compound & symmetry & system & functional & remark & result & measured \\
\hline
SrCuNi2F8 & Cmmm & - & MACE-MPA-0 (machine-learned potential) & - & compression modulus 64 GPa & - \\
tetragonal Eu$_4$Sb$_2$O & I4/mmm, No. 139 & under biaxial strain of +0.8% in the (001) plane & PBEsol & doubtful: the average over energy may be far from the value at the Fermi level itself, and can even change the other way & electronic density of states near the Fermi level (within about 0.2 eV) 1.151 states/eV per atom & - \\
ScZrTaO6 & P42nm & at 10 GPa & r²SCAN & - & relative change in volume ΔV/V$_0$ -4.207 % & - \\
orthorhombic CH$_4$N$_2$Se & Pnma, No. 62 & - & OFR2 & doubtful & direction-averaged hole mass m$_h$ (harmonic mean) 1.422 m0 & - \\
trigonal Ti$_6$C & P-31m, No. 162 & - & LDA & - & volume 14.9 Å³ per atom & - \\
Mn2B2Ge & Cmmm & - & BLYP & - & electronic density of states near the Fermi level (within about 0.2 eV) 0.622 states/eV per atom; spin polarization near the Fermi level 33.95 %; maximum local spin moment 0.705 μB & - \\
TaW2Mo5 & I4/mmm & - & PET-OMat-S (machine-learned potential) & - & volume 16.1 Å³ per atom & - \\
trigonal Ru$_3$MoN$_2$ & P3m1, No. 156 & - & HSE06 & - & formation energy per atom 0.44 eV per atom & - \\
Zr6Co4Si3Ge3 & Amm2 & - & HSE06 & doubtful: it includes the strain energy of another functional's geometry & formation energy per atom -0.71 eV per atom & - \\
LaMn2Si2N & Cmmm & -0.5% uniaxial strain along [100] & PBEsol & - & volume 13.8 Å³ per atom & - \\
orthorhombic LaSc$_2$Si$_4$ & Immm, No. 71 & under biaxial strain of -1.5% in the (001) plane & r²SCAN & - & cell parameter a 3.776 Å; unit-cell parameter b 4.161 Å; c 17.10 Å; calculated density 4.218 g/cm3; mean nearest-neighbour (NN) spacing 2.580 Å; shortest Sc nearest-neighbour distance 2.734 Å & - \\
monoclinic LaY$_5$As$_6$ & C2/m, No. 12 & under biaxial strain of -2% in the (010) plane & PBEsol & - & calculated band gap 0.00 eV & - \\
monoclinic TiNiAl$_6$ & C2, No. 5 & ε_[100] = -2.4%, uniaxial & r²SCAN+rVV10 & - & volume 14.5 Å³ per atom & - \\
tetragonal Y$_2$Pt$_2$In & P4/mbm, No. 127 & under biaxial strain of +3% in the (001) plane & r²SCAN & - & cell parameter a 7.999 Å; c 3.544 Å; calculated density 10.00 g/cm3; mean nearest-neighbour (NN) spacing 2.943 Å; shortest Y nearest-neighbour distance 2.893 Å; maximum first-shell Y–neighbour separation r$_{max}$ 2.986 Å & - \\
tetragonal Zr$_2$MnIr$_2$NiAl$_2$ & P-4m2, No. 115 & - & PBEsol & - & compression modulus 200 GPa & - \\
orthorhombic Pt$_2$FeCo & Imm2, No. 44 & - & PBEsol & - & magnetic moment 1.37 μ_B/atom & - \\
hexagonal Zr$_3$O & P6$_3$22, No. 182 & - & WC & - & electronic density of states near the Fermi level (within about 0.2 eV) 0.726 states/eV per atom & - \\
keatite (SiO$_2$) & - & [001]–[110] shear strain: +3.6% & PBEsol & - & calculated band gap 5.60 eV & unstrained SiO2 (amorphous, fused silica): band gap = 9.0 eV (298 K) \\
AuNi2InSn4 & P-3m1 & -1% biaxial strain in the (11-20) plane & r²SCAN & - & volume 20.4 Å³ per atom & - \\
Ba2Ag2ZrSe4S & Cm & - & HSE06 & - & calculated density 5.834 g/cm3; mean nearest-neighbour (NN) spacing 2.761 Å; cell parameter a 13.66 Å; unit-cell parameter b 4.108 Å; c 10.88 Å; lattice parameter β (conventional cell) 119.9 degrees & - \\
La3AsS3 & P21/m & - & r²SCAN & - & compression modulus 63 GPa & - \\
C7H6N4Se & P-1 & - & LDA & - & direction-averaged hole mass m$_h$ (harmonic mean) 2.687 m0 & - \\
Sc2RuPd & Fm-3m & - & HSE06 & - & calculated band gap 0.00 eV & - \\
B2 SrTe & - & at 1 GPa & LDA & - & optical absorption threshold at 10 per micron 1.552 eV; R at 589 nm 30.60 %; refractive index n (λ = 589 nm) 3.262; k (589 nm) 0.799; refractive index n (λ = 193 nm) 1.511; k (193 nm) 2.342 & SrTe (Fm-3m) at ambient pressure: refractive index = 2.408 (at 589 nm) \\
Mn4Fe3Pd & Fmmm & - & PBEsol & - & volume 11.5 Å³ per atom & - \\
Ti2CrRuN4 & P-6m2 & - & PBEsol & without LO-TO splitting & highest Γ-point phonon frequency 639 cm-1 & - \\
hexagonal Zr$_4$MoN$_3$ & P6$_3$/mmc, No. 194 & - & mBEEF & - & formation energy per atom -1.28 eV per atom & - \\
trigonal MgZnO$_2$ & P3m1, No. 156 & - & rSCAN & doubtful & direction-averaged hole mass m$_h$ (harmonic mean) 0.847 m0 & - \\
tetragonal Ti$_2$Cu$_3$ & I4/mmm, No. 139 & under biaxial strain of +1% in the (001) plane & mBEEF & - & electronic density of states near the Fermi level (within about 0.2 eV) 0.573 states/eV per atom; spin polarization near the Fermi level -13.56 %; maximum local spin moment 0.465 μB & - \\
trigonal Ni$_2$CoCuIn$_2$ & P3m1, No. 156 & under biaxial strain of +1.5% in the (0001) plane & PBEsol & - & electronic density of states near the Fermi level (within about 0.2 eV) 0.658 states/eV per atom; spin polarization near the Fermi level -10.48 %; maximum local spin moment 0.724 μB; E(ε) − E(0) 5.120 meV/atom; mean in-plane stress (negative in compression) 4.592 GPa & - \\
orthorhombic HfNb$_2$P & Cmcm, No. 63 & at 10 GPa & PBEsol & - & electronic density of states near the Fermi level (within about 0.2 eV) 0.466 states/eV per atom & - \\
tetragonal CsCuBr$_3$ & I4/mmm, No. 139 & - & MACE-MPA-0 (machine-learned potential) & - & formation energy per atom -1.09 eV per atom & - \\